First-principles data

According to SevenNet-l3i5 (machine-learned potential), InAlSc3YAs6 [Pmm2] has a bulk modulus of 75 GPa.
At the DFT-r2SCAN level, HgCd2Te3 [I-4m2] (-1.6% biaxial strain parallel to (001)) shows a lowest optical phonon at the zone centre (negative if imaginary) of 22.54 cm⁻¹.